We ran optB86b-vdW on a bilayer of GaSe-type GaInS2 (S-In-Ga-S from the bottom) on GaSe in AbbA BaaB stacking (registry given bottom first, anions in caps, strained to a shared lattice constant a) (remark: not checked against measurements) and found that its electrostatic potential step (vacuum above minus below) is 246.6 mV, its interlayer shear mode of rigid layers is 13.4 cm-1 and its interlayer breathing mode of rigid layers is 27.3 cm-1.

We ran LC-ωPBE-D3(BJ)/SMD//B3LYP-D4 on the aqueous cleavage of the Si-O bond of Si(OH)3-OC(O)CH3 (a cluster model of deposited SiO2) by OH⁻ (with 3 extra explicit water molecules and 1 M etchant, via an associative route) (remark: this method missed its lab check; the change with temperature is unreliable) and found that its log10 of the Eyring rate per bond in s⁻¹ (80 °C, 1 mol/L of etchant) is 5.1.

When the vacancy–B complex (V_Al–B_Al) in wurtzite AlN (P6_3mc) (Q = -1, S = 1, ~C1) is calculated with r2SCAN on HSE06 geometries, the net spin on all the Al atoms is 0.01 electrons, the net spin on all the B atoms is -0.02 electrons and the net spin on all the N atoms is 2.01 electrons.

We ran rev-vdW-DF2 on an adlayer of atomic Cu on Al/Cu-terminated η2-CuAl(001) (axes b < c < a) (1.23 nm² cell) (remark: not checked against measurements) and found that its mean formation energy per adsorbate (0.8 per nm², against Cu(s)) is 0.56 eV, its mean formation energy per adsorbate (8.1 per nm², against Cu(s)) is 0.02 eV, its mean formation energy per adsorbate (20.3 per nm², against Cu(s)) is 0.09 eV and its mean formation energy per adsorbate (23.5 per nm², against Cu(s)) is 0.11 eV.

When an H atom (neighbours Ga at 1.55 Å (which has 3 O), Zn at 1.89 Å (3 O); nearest O at 2.32 and 2.70 Å; H at 2.15 Å) at an O vacancy holding two H (charge 0; as two H on metals; the missing O was bonded to 2 Ga and 1 Zn; nearest metals Zn at 1.7 Å, Ga at 2.3 Å, Ga at 2.3 Å, Zn at 3.4 Å and Ga at 3.4 Å) in amorphous Ga-Zn oxide (Ga:Zn = 1:2) is calculated with r²SCAN (remark: such values missed their lab check, which had only other elements; a learned potential made the glass), the quadrupole coupling C_Q of ²H is 0.080 MHz and the field-gradient asymmetry η is 0.28.

When the band of the bend of OH bonded to two Hf (the 3rd highest in wavenumber of 3 such; one mode per cell) at the reacting site after the step O-H* + Si2Cl6 → O-Si(SiCl3)Cl2* + HCl (SiCl3 = trichlorosilyl) on HfO2(-111) (monoclinic, hydroxylated, terminal OH 2.3/nm², bridging OH 2.3/nm²) (computational cell 1.3 nm² in area) is calculated with PBEsol (remark: not checked against measurements; the product may have lower forms; less sure, as it couples to atoms that were held), the infrared intensity (per cell, field normal to the surface) is 16 km/mol.

When H diffusion along the coincidence interface of Ru(0001) with Al-terminated α-Al2O3(0001) (3:1 heterointerface supercell, azimuthal angle 30°, misfit strain of -1.6% and -1.6% accommodated in Al2O3) is calculated with PBEsol (remark: the same calculation in r2SCAN missed its lab check; an idealized interface; some host atoms leave their sites in the lowest form; the cell's two interfaces act on each other across the thin layer), the energy of the interstitial H above the most stable state of H there is 0.00 eV.

We ran HSE06 on interstitial Ar (Ar_i) in cuprite Cu2O (in the energetically most favorable arrangement on its migration route) (remark: depends on the cell's size; not checked against measurements) and found that its lowest principal value of the elastic dipole (positive if it expands the crystal) (charge 0) is 16.1 eV, its middle principal value of the elastic dipole (positive if it expands the crystal) (charge 0) is 16.6 eV and its highest principal value of the elastic dipole (positive if it expands the crystal) (charge 0) is 21.0 eV.

When an O atom (neighbours Ga at 1.82 Å (which has 4 O), In at 2.06 Å (5 O), In at 2.12 Å (6 O)) in amorphous indium-gallium oxide (1:2 In:Ga) (sample 6, generated by quenching, no defect introduced) is calculated with HSE06 ΔSCF on r2SCAN geometries (remark: not checked against measurements; a learned potential made the glass), the core-level O 1s binding-energy shift (relative to its element's mean in the defect-free film) is -0.19 eV.

We ran rev-vdW-DF2 on NH2NH(ad) on an Ir(111) slab preloaded with 1.9 C5H4Et groups per nm² (slab area 1.61 × 10⁻¹⁴ cm² per cell) (remark: this method missed its lab check on clean surfaces; the clean surface's cell may differ in width) and found that its change in adsorption energy from the clean surface (positive if weaker) is 0.52 eV.

When the reaction Al-O + H2 → Al-H + H-O of one molecule with one Al-O bond in Al3O3N (amorphous) (at one 1.78 Å bond picked for a low product, with the attacked Al bonded to 4 O and 1 N, and the leaving O to 3 Al at angles of 131° and 134° to the bond) is calculated with r2SCAN+rVV10 (remark: a learned potential made the glass; other bonds change too; rough, as the saddle's unstable mode wasn't resolved; the attacked bond doesn't fully break), the zero-point correction to the transition-state energy (relative to the free gas and the empty glass) is 0.22 eV.

We ran PBEsol on interstitial B at the coincidence interface of Si-terminated NiSi2(111) with O-terminated α-quartz SiO2(0001) (one solute atom per 0.88 nm², with SiO2 strained 2.4% and 2.4% to fit a 7:4 surface-cell match at 19.1° rotation) (remark: not checked against measurements; an idealized interface, with no sites tried inside the SiO2; the partner has distorted; may depend strongly on the coverage) and found that its segregation energy from an interstitial site in bulk NiSi2 (negative if bound) (most stable site) is -2.99 eV.